{"formula": "wurtzite AlN with Si on 6.25% of the cation sites and compensating vacancies on 2.08% of the cation sites", "case": "(0001) film at +2% biaxial strain, one quasi-random Al44Si3N48 cell, uniform polarization reversal through the layered hexagonal structure", "xc": "r²SCAN", "remark": "not checked against measurements", "energy barrier to polarisation reversal, ΔEb [meV per formula unit]": 278.4, "reaction energy of polarization switching, E_final − E_initial, without dopant rearrangement [meV per formula unit]": -0.3, "half the switched polarization along c [μC cm⁻²]": 127.3}
{"formula": "tetragonal (P42/nmc) phase of Hf₀.₅Zr₀.₅O₂ doped with K on 6.25% of cation sites, with 4.69% of the O sites vacant for charge compensation", "case": "stress-free, one quasi-random Hf15Zr15K2O61 cell", "xc": "r²SCAN", "remark": "the same calculation in r2SCAN+rVV10 missed its lab check; a more distorted form of the stress-free polar phase is lower; the tetragonal cell is distorted, and is tetragonal only on average", "relative energy (polar Pca2_1 phase = 0) [meV per formula unit]": -51.8}
{"formula": "CH₃C(CH₃)CH₃ adsorbate on a tetragonal WSi₂(112) slab with Si termination and a pre-existing N adlayer of 7.2 atoms nm⁻²", "case": "1.24 nm² cell", "xc": "rev-vdW-DF2", "remark": "the surface itself rearranges", "adsorbate net charge from Bader charge analysis [e]": -0.58, "Δφ on adsorption [eV]": -0.17, "top harmonic vibrational frequency of the adsorbed species [cm^-1]": 3013}
{"formula": "interstitial hydrogen near the interface of an Al₂O₃ layer on As-terminated GaAs(001)", "case": "4.4 Å into the amorphous Al2O3 from interface 1, the upper As-terminated (001) face of GaAs against Al2O3, bonded to 1 O at charge +1, bonded to 1 Al at charge -1, Fermi level at the VBM of GaAs, against H2 molecules", "xc": "HSE", "remark": "one site in one model; its depth differs with its charge; not checked against measurements", "formation energy of the defect with charge q = -1 [eV]": 0.61}
{"formula": "the reaction Ni(iPr-amd)2* → Ni(CH3CH(CH3)NC(CH3)NC(CH3)CH3)(iPr-amd)* + H* on Al/Ni-terminated NiAl(110) precovered with 0.6 iPr-amd per nm²", "case": "1.64 nm² cell, iPr-amd: N,N'-diisopropylacetamidinate", "xc": "optB88-vdW//rev-vdW-DF2", "remark": "the same calculation in rev-vdW-DF2 missed its lab check on clean surfaces' barriers; any barrier to entering the layer is left out", "transition-state energy referenced to the vapor-phase reactant [eV]": -0.62}
{"formula": "interstitial hydrogen just below the Al/Ru-terminated (110) surface of RuAl", "case": "the most weakly bound atom of an adsorbed layer of 10.5 H atoms/nm² (8 per cell), with the others left on the surface, most stable site up to 2.15 Å deep", "xc": "r2SCAN+rVV10 on rescaled rev-vdW-DF2 geometries", "remark": "the same calculation in rev-vdW-DF2 missed its lab check on pure metals; the slab may have a lower magnetic state", "E_rel with respect to H_ads [eV]": 1.01}
{"formula": "combined attack of H₃PO₄(aq) and H₃O⁺(aq) that cleaves the Si–N bond in silicon nitride modeled as the cluster Si(NH₂)₂F-N(SiH₃)₂", "case": "3 further explicit waters, etchant at 1 mol/L, its parts already together, associative path", "xc": "LC-ωPBE-D3(BJ)/SMD//B3LYP-D4", "remark": "this method missed its lab check; the change with temperature is unreliable; probably overstates the barrier, as another protonated group would leave first; ωB97M-V's Si-N barriers are far below those from measured etch rates", "base-10 logarithm of the per-bond Eyring rate in s⁻¹ at 80 °C and a pre-associated etchant concentration of 1 mol L⁻¹": 8.6, "base-10 logarithm of the per-bond Eyring rate in s⁻¹ at 160 °C and a pre-associated etchant concentration of 1 mol L⁻¹": 9.2}
{"formula": "N_i near the SiO₂/Si₃N₄ interface", "case": "1.3 Å into the amorphous Si3N4 from interface 1, bonded to 1 N + 1 Si at charge +1, bonded to 1 N + 2 Si at charge -1", "xc": "HSE", "remark": "one site in one model", "net spin magnetic moment in charge state -1 [μB]": 0.00, "nearest-neighbor distance of the N atom, to N, charge state -1 [angstrom]": 1.505, "Q(N) from IAO analysis, charge state -1 [e]": -0.83}
{"formula": "Re", "sg": "P63/mmc", "case": "Pd migration by the vacancy mechanism, on Re's site, paired with a vacancy of Re", "xc": "RPBE on r2SCAN geometries", "remark": "the same calculation in r2SCAN missed its lab check on differences between solutes", "Q with thermal equilibrium vacancies [eV]": 4.73, "activation energy for diffusion with a frozen-in vacancy concentration [eV]": 1.60}
{"formula": "α-aluminum oxide", "case": "Bi-for-Al substitution, charge +2, no free-carrier scattering, 1e20 defects/cm³, averaged over directions", "xc": "r2SCAN + T-matrix and Boltzmann transport", "remark": "this method missed its lab check on dopants that give free carriers; the defect's scattering is probably a little low; may not be converged in the phonon mesh", "phonon thermal conductivity degradation (T = 300 K) [%]": 37, "added lattice thermal resistivity Δ(1/κL) at 300 K [m K/kW]": 15}
{"formula": "amorphous SiO₂ surface with 4.1 OH groups per square nanometer", "case": "reaction O-H* + O-Nb(OEt)4* → (O)2Nb(OEt)3* + EtOH (later ligand exchange; following O-H* + Nb(OEt)5 → O-Nb(OEt)4* + EtOH; the grafted Nb is bonded to one O and one OH of the surface), 1.45 nm² cell", "xc": "transition-state theory on HSE06-D3(BJ)//r2SCAN+rVV10 with a CCSD(T) cluster correction", "remark": "r2SCAN+rVV10 missed its lab check on barriers; one patch of a glass that a learned potential made; the products lie above the transition state", "log10 of the first-order rate constant for barrier crossing in 1/s at 100 °C": 8.2, "log10 of the first-order rate constant for barrier crossing in 1/s at 200 °C": 9.0, "log10 of the first-order rate constant for barrier crossing in 1/s at 300 °C": 9.6, "log10 of the first-order rate constant for barrier crossing in 1/s at 400 °C": 10.0}
{"formula": "monoclinic hafnia", "case": "Sn-for-Hf substitution neighboring a La-for-Hf substitution, in its lowest form at each charge", "xc": "r²SCAN", "remark": "not checked against measurements", "defect relaxation volume for q = 0 [Å³]": 15.4}
{"formula": "the reaction Ru(cyclo[CH2CHCHCHCHCH])* → Ru* + cyclo[CH2CHCHCHCHCH]* on Ru(10-15) precovered with 11.8 O per nm²", "case": "1.35 nm² cell", "xc": "harmonic transition-state theory on r2SCAN+rVV10//rev-vdW-DF2", "remark": "the same calculation in rev-vdW-DF2 missed its lab check on clean surfaces' barriers; the layer rearranges into a higher form than its reference, and a lower one may exist; an adsorbed state may be short-lived; the barrier may be too high, as the path starts above the reactants' lowest state; the search may have missed a lower arrangement of the layer; a lower path may have been missed; only an estimate, as no saddle converged", "300 °C reverse rate constant per site at unit coverages, log10(k/s⁻¹)": 1.4}
{"formula": "W(110) + 7.1 I/nm² (adsorbed on the bare surface)", "case": "removal of one surface atom as WI4(g), 0.85 nm² cell", "xc": "RPBE//r2SCAN+rVV10", "remark": "not checked against measurements; an upper bound", "minimum removal energy over the sites sampled, any ligands coming from the surface [eV]": 6.12}
{"formula": "a-InZnO (In:Zn = 5:1)", "case": "In atom (with a share of the trapped electrons; neighbours O at 2.04, 2.12 and 2.29 Å; nearest metal In at 3.03 Å; 1.57 Å from the defect) at an O vacancy (charge 0; the missing O was bonded to 3 In; nearest metals In at 1.6 Å, In at 1.9 Å, In at 2.1 Å, In at 3.6 Å and In at 3.6 Å)", "xc": "r²SCAN", "remark": "not checked against measurements; a learned potential made the glass; with the core hole its sign may differ", "initial-state chemical shift of the In 1s binding energy from its mean in the defect-free film [eV]": 0.65, "ΔEB(In 1s, initial state) with respect to the same site in the defect-free cell [eV]": 0.46}
{"formula": "beta-gallium(III) oxide", "sg": "C2/m, No. 12", "case": "Zr-for-Ga substitution neighboring a Ca-for-Ga substitution, charge +1, spin 1/2, on the Ga site with 6 O at a mean 2.00 Å and the Ga site with 6 O at a mean 2.00 Å, about C1 symmetry, nucleus: O with 3 Ga at 1.84 to 1.97 Å, 2.77 Å from the atom with the most spin", "xc": "DD-PBE0 on HSE06 geometries", "a_iso(¹⁷O) [MHz]": -13.9, "axial component of the ¹⁷O hyperfine tensor, (A∥ − A_iso)/2 [MHz]": -10.8, "electric quadrupole interaction constant eQV_zz/h of O-17 [MHz]": 4.27, "Voronoi spin population of the atom [electrons]": 0.059}